{"formula": "gas-phase dissociative ionization e⁻ + AlCl(NMe2)2 → AlCl(NMe2)⁺ + NMe2 + 2 e⁻", "xc": "r²SCAN-D4//ωB97X-D3(BJ)", "remark": "not checked against measurements", "thermochemical threshold at 0 K [eV]": 10.81}